First-principles data

With r²SCAN-D4/SMD//B3LYP-D4 with 12 explicit outer waters, we obtain for the aqueous conversion of [Sn(OH)4(H2O)2] and C6H8O7 into [Sn(C6H6O7)(OH)2(H2O)2] with elimination of 2 H2O (ligand, in any protonation state: citrate) (remark: not checked against measurements, and ωB97M-V/SMD's mean absolute error on binding constants is 1.8 log units) a log10(K_eq) at T = 25 °C of 4.7.
With PBE0-D3(BJ)/SMD//B3LYP-D4, we obtain for the aqueous cleavage of the Si-O bond of Si(CH3)2(OH)-OSiH3 (a cluster model of a low-k organosilicate) by HF (3 further explicit waters, etchant at 1 mol/L, associative path) (remark: this method missed its lab check; in ωB97M-V/SMD it lies below a neighboring minimum, so is no barrier from that side) a Gibbs free energy of the second transition state (H transfer) relative to the separated reactants at 25 °C of 73.4 kJ mol⁻¹ and a ΔG(isolated reactants → TS3) at 25 °C with Si-O bond breaking and H transfer in TS3 of 72.6 kJ mol⁻¹.
With r²SCAN on r²SCAN+rVV10 geometries, we obtain for a Cl atom (bonded to Si of the surface; one of 2 alike) of reacted SOCl2 (split into OS (on Ni and Si) and 2 × Cl (on Si)) on bare Pnma-NiSi(010) (shortest cell edge along b) (adsorption density 0.89 nm⁻²) (remark: the thin slab distorts; the surface is metastable, as it has a lower form; other products may be lower) an atoms-in-molecules (AIM) charge on Cl in the ground state of -0.73 e, a net Bader charge of the core-ionized chlorine atom, core-hole charge included of -0.07 e, a Bader electrons gained by the adsorbate upon core-hole creation (overestimates the charge transfer) of 0.44 and a spread of the Cl 2p3/2 initial-state shifts across like atoms (highest minus lowest) of 0.09 eV.
Calculations on a freestanding nanowire (growth direction [110], diameter 0.8 nm) of TaAs (tantalum arsenide) [I41md] (14 atoms per unit cell, composition Ta7As7) with RPBE on rescaled r²SCAN geometries (remark: not checked against measurements; partly reconstructed from the ideal cut) yield an energy ΔE above the bulk crystalline phase (T = 0 K) of 0.476 eV atom⁻¹ and a (E − E_bulk)/A at 0 K (A the nominal surface area) of 0.86 J m⁻².
With r²SCAN, we obtain for Br(O) in sapphire (alumina) (q = +1) an off-centre shift of bromine relative to the lattice site of 0.18 angstrom.
Calculations on Br-atom loss on electron ionization of gaseous TeOBr (products: TeO⁺ + Br + 2 e⁻) with r²SCAN-D4//ωB97X-D3(BJ) (remark: not checked against measurements) yield a thermodynamic threshold (T = 0 K) of 11.62 eV.
Calculations on SiMe3(OH) adsorbed on Si(100)-(2×1), with one OH and one H on each dimer, and every OH on the same side of the row (non-dissociative adsorption, θ = 0.85 nm⁻²) with HSE06-D3//r²SCAN+rVV10 (remark: not checked against measurements) yield a binding energy to the surface (negative if bound) of -0.89 eV.
Calculations on near-interfacial V_O in model 2 of an amorphous SiO2/InGaZnO4 bilayer, both layers amorphous (4.4 Å deep in a-SiO2 from interface 1, bonded to 2 Si, for E_F at the valence band edge of a-InGaZnO4 and O2 molecules as the reservoir) with HSE06 (remark: one site in one model; a nearby site is lower; a lower state of another sort isn't counted; not converged with the cell's size; not checked against measurements) yield an E_f (q = +2) of 2.08 eV.
With r²SCAN, we obtain for the a fault with a vector of about [0.59 -0.59 0.59], which began as the antiphase boundary on (1 2 1) with displacement vector 1/2[1 -1 1] in CsCl-type RuAl (remark: it slid to another displacement vector as it relaxed) an excess volume divided by interface area, δV of 0.10 angstrom, a minimum Al-Al distance of 2.61 angstrom, a nearest-neighbor Al-Ru distance (shortest) of 2.49 angstrom and a minimum Ru-Ru distance of 2.50 angstrom.
Calculations on an O vacancy near the interface of SiO2 on the polar faces of GaN (2.7 Å into amorphous SiO2 from interface 2 (N face, (000-1), of GaN), site bonded to 2 Si) with HSE06 (remark: one site in one model; one charge is only metastable; not converged with the cell's size; this method missed its lab check) yield a Fermi level position above the GaN VBM where the stable charge state changes between +2 and +1 of 3.97 eV, a thermodynamic transition level (+2/+1), energy below the conduction band edge of GaN of -0.76 eV, a (+2/+1) charge transition level above the a-SiO2 VBM of 5.01 eV, an energy from the +2/+1 transition level up to the amorphous SiO2 CBM of 2.47 eV, a Fermi level position above the GaN VBM where the stable charge state changes between +2 and 0 of 3.23 eV and a thermodynamic transition level (+2/0), energy below the conduction band edge of GaN of -0.02 eV.
Calculations on a capacitor at V = 0 (film: wurtzite Al0.67Sc0.33N (0001), both electrodes: VN (111) with V termination) (t_FE = 8 cation layers, ordered alloy (minority-cation zigzag chains), B1-VN strained to match the FE, single domain, abrupt electrode/FE interfaces) with PBEsol on r²SCAN+rVV10 geometries (remark: the same calculation in r2SCAN+rVV10 missed its lab check; an electrode reconstructed; includes any change in the interface's bonding) yield an electron barrier with polarization pointing away from the electrode minus that with it pointing toward the electrode of -0.70 eV.
Calculations on gaseous SiHF3⁺ (doublet, cation of: trifluorosilane) with ωB97X-D3(BJ) yield a distance between Si and H of 1.959 angstrom, a distance from central Si to ligand F of 1.532 angstrom, a F–Si–F angle of 119 °, a F-Si-H bond angle (min.) of 95 ° and a widest F–Si–H angle of 96 °.